First-principles data

At the r²SCAN+rVV10 level, Y8NiTe4Se3 (#166) shows an interband ε2 (0.5 eV) of 43, an interband ε2 (0.75 eV) of 29, an interband ε2 (1 eV) of 18, an interband ε2 (1.25 eV) of 10, an interband ε2 (1.5 eV) of 7.9 and an interband ε2 (2 eV) of 5.4.

According to r2SCAN, Y5NiGa2 (#55) has a formation energy of -0.46 eV/atom.

At the r2SCAN level, NbCrMnGa (#216) shows a magnetisation of 0.63 T and a spin polarisation at Fermi level of -90 %.

According to r2SCAN, Mn2Pd9Ag (#123) has a largest spin moment within a sphere of 4.18 μB.

According to r2SCAN, FeAgZn (P4/nmm) has a magnetic moment of 0.00 μB/atom.

According to r²SCAN+rVV10, MgInSn2Se5 (#36) has a states at Fermi level with spin-orbit coupling of 0.17 per eV per atom.

At the HSE06 level, Cs3HoY2Se6 (#12) (remark: 4f levels left out) shows a calculated least direct gap of 3.07 eV.

At the r²SCAN+rVV10 level, RbTc3Br10 (#12) shows a field gradient Vzz (Rb) of 3.33 ×10²¹ V/m², a field gradient's asymmetry (Rb) of 0.23, a quadrupole coupling size (Rb) of 10.7 MHz and a highest NQR line (Rb) of 5.42 MHz.

According to r²SCAN+U, YCu4Co3O12 (#204) has an electrons per atom (filled shells, O 2p) of 5.0 and a band centre from the valence band top (filled shells, O 2p) of -3.47 eV.

According to r2SCAN, PdCuGe (C2/m) has an interband ε2 (0.5 eV) of 63, an interband ε2 (0.75 eV) of 46, an interband ε2 (1 eV) of 45, an interband ε2 (1.25 eV) of 39, an interband ε2 (1.5 eV) of 28 and an interband ε2 (2 eV) of 20.

According to r²SCAN+rVV10, Pu2Cl8F (#2) has an electron mass (at 15° from [1−1−1]) of 8.9 m_e and an electron mass (at 6° from [1−11]) of 10 m_e.

According to r2SCAN, Zr3PdAl3Si2 (P-62m) has a bulk modulus of 141 GPa.

According to HSE06, K2LiRhH6 (P-3m1) has a calculated band gap of 4.46 eV.

At the r2SCAN level, Y4IrPd3 (#123) shows a states at the Fermi level per eV per atom of its element (Y 4d) of 0.53, a states at the Fermi level per eV per atom of its element (Ir 5d) of 0.75 and a states at the Fermi level per eV per atom of its element (Pd 4d) of 0.15.

According to r2SCAN, Pb2Cm2O7 (#227) has a volume of 14.5 Å³/atom.

At the r2SCAN level, Li3Sc3USe8 (#166) shows an energy above hull of 29 meV/atom, a cohesive energy of 4.58 eV/atom, a density of 4.97 g/cm³ and a formation energy with spin-orbit coupling of -1.748 eV/atom.

At the r²SCAN+rVV10 level, NaRuCl6 (#166) shows a mean Bader charge (Na) of 0.91 e, a mean Bader charge (Ru) of 1.59 e and a mean Bader charge (Cl) of -0.42 e.

At the r2SCAN level, Ca4Pt (#141) shows an interband ε2 (0.5 eV) of 64, an interband ε2 (0.75 eV) of 36, an interband ε2 (1 eV) of 36, an interband ε2 (1.25 eV) of 20, an interband ε2 (1.5 eV) of 13 and an interband ε2 (2 eV) of 5.0.

At the r2SCAN level, SrCa2Au2 (#36) shows a states at the Fermi level of 0.53 per eV per atom.

According to r2SCAN, MnPdS4 (#74) has an electron density of states mass of 1.0 m_e, an effective density of conduction states at 300 K of 2.5e+19 per cm³, a distance to the next conduction band of its spin of 0.00 eV, a hole mass of 0.82 m_e, a hole density of states mass of 1.2 m_e and an effective density of valence states at 300 K of 3.4e+19 per cm³.

According to r2SCAN, VRhPt4 (#36) has an elastic constant (C44) of 131 GPa, an elastic constant (C55) of 155 GPa and an elastic constant (C66) of 147 GPa.

According to r2SCAN, Mg3PdIn (#12) has an interband ε2 (0.5 eV) of 75, an interband ε2 (0.75 eV) of 54, an interband ε2 (1 eV) of 42, an interband ε2 (1.25 eV) of 37, an interband ε2 (1.5 eV) of 25 and an interband ε2 (2 eV) of 22.

At the r²SCAN+U level, Gd2V2O7 (#5) shows a site moments (V) of 0.77 μB.

According to r2SCAN, K3MoN3 (#63) has an elastic constant (C44) of 35.5 GPa, an elastic constant (C55) of 23.2 GPa and an elastic constant (C66) of 17.9 GPa.